At the PET-OMat-S+D3(BJ) (machine-learned potential) level, CdZnO2 (space group P3m1) (-1.5% biaxial strain in the (0001) plane) shows a strain-induced change in total energy of 2.926 meV/atom and a mean in-plane stress (negative in compression) of -2.189 GPa. At the DFT (PBE) level, NaAlSi (space group P4/nmm, No. 129) (ε<sub>biax</sub> = +0.5% in the (110) plane) (remark: without LO-TO splitting) shows a top zone-centre optical mode of 393 cm^-1. At the DFT (PBE) level, La<sub>4</sub>FeCuO<sub>8</sub> (space group Cmmm, No. 65) shows a calculated energy band gap of 0.00 eV. According to DFT (PBE), Ti<sub>2</sub>CN (space group P3m1, No. 156) (uniaxially strained by +2.4% along [0001], zero transverse strain) has a density of electronic states g(E) within roughly 0.4 eV on either side of the Fermi level of 0.326 states/eV per atom, a strain-induced change in total energy of 8.125 meV/atom and an axial stress under uniaxial loading (tensile positive) of 11.64 GPa. According to DFT (r2SCAN), Sb<sub>2</sub>RuCoO<sub>6</sub> (space group P4mm, No. 99) (under an applied pressure of 1 GPa) has a total magnetic moment per atom of 0.35 Bohr magnetons per atom. According to DFT (PBEsol), a sheet of MoTe2 (+4.5% uniaxial strain in its plane, at right angles to a shortest lattice vector, other dimensions held) has a CBM depth below vacuum of 3.96 eV. At the DFT (PBE) level, Cd<sub>2</sub>Hg<sub>2</sub>S<sub>3</sub>Se (space group P3m1, No. 156) (ε<sub>biax</sub> = +1% in the (10-10) plane) shows a volume per atom of 27.6 A^3/atom. At the HSE06@PBE level, willemite-II Si3N4 (space group I-43d) (+1% biaxial strain in the (111) plane, other dimensions held) shows a calculated E<sub>g</sub> (direct) of 5.613 eV. Experimentally, unstrained Si3N4 (γ, spinel, Fd-3m) has a band gap of 5.05 eV (direct). At the DFT (PBEsol) level, WTeO6 (space group R-3) shows a calculated E<sub>g</sub> (direct) of 2.154 eV. At the r2SCAN+rVV10 level, brucite-type H<sub>2</sub>CoO<sub>2</sub> (ε<sub>biax</sub> = +1.6% in the (0001) plane) shows a DOS spin polarization near E<sub>F</sub> of -100 %, a largest local spin magnetic moment μ<sub>spin</sub> of 2.707 Bohr magnetons, a strain-induced change in total energy of 2.258 meV/atom and a mean in-plane stress (negative in compression) of 2.778 GPa. At the DFT (PBEsol) level, B<sub>3</sub>NPAs (space group P3m1, No. 156) shows a single-crystal elastic constant C33 of 493.7 GPa, a single-crystal elastic constant C44 of 133.0 GPa, a VRH Poisson's ratio of 0.251, a calculated Vickers hardness (empirical relation) of 16.39 GPa, a polycrystalline longitudinal sound velocity of 8.959 km/s and a polycrystalline shear wave velocity of 5.164 km/s. According to DFT (PBE), R8 elemental silicon (uniaxially strained by +1% along [0001], zero transverse strain) (remark: without LO-TO splitting) has a top zone-centre optical mode of 465 cm^-1. In the lab, unstrained Si (Fd-3m) shows a highest zone-centre phonon of 520 cm⁻¹ (Raman scattering). According to DFT (PBEsol), VNbO<sub>4</sub> (space group Cmmm, No. 65) (uniaxial strain ε = -4.5% along [100]) has a density of electronic states g(E) within roughly 0.2 eV on either side of the Fermi level of 0.666 states/eV per atom, a DOS spin polarization near E<sub>F</sub> of 86.01 %, a largest local spin magnetic moment μ<sub>spin</sub> of 1.588 Bohr magnetons, a strain-induced change in total energy of 28.97 meV/atom and an axial stress under uniaxial loading (tensile positive) of -17.53 GPa. According to DFT (PBE), HfZr (space group Pm-3m, No. 221) (under an applied pressure of 3 GPa) has a volume per atom of 21.8 A^3/atom. According to DFT (PBE), Ga<sub>5</sub>P<sub>3</sub>As<sub>2</sub> (space group R3m, No. 160) (ε<sub>biax</sub> = -1.2% in the (0001) plane) has an out-of-plane strain ε<sub>⊥</sub> for the (0001) orientation of 0.506 %. According to DFT (PBE), MnFe2CoB2 (space group Cm) (-1.6% biaxial strain in the (001) plane) has a cell parameter a of 6.951 Å, a lattice constant b of 4.113 Å, a c-axis length of 5.030 Å, a mass density of 7.898 g/cm³, a mean NN distance of 2.113 Å and a smallest first-neighbour distance of boron of 2.056 Å.